r2SCAN+rVV10 gives a freestanding anatase-phase (I41/amd) TiO2 nanosheet with (101) faces and 6 cation layers (adsorbate-free) (remark: not checked against measurements) a surface stress along the cell's 3.77 Å edge (positive if tensile) of 2.34 N/m, a surface stress perpendicular to the cell's 3.77 Å edge (positive if tensile) of 0.47 N/m and a magnitude of the shear surface stress along the cell's 3.77 Å edge of 0.00 N/m.